Computed values

According to SevenNet-l3i5+D3(BJ) (machine-learned potential), ZnSn3O4 in I4mm (-2% [001] uniaxial strain) has a cell volume per atom of 17.0 Å^3/atom.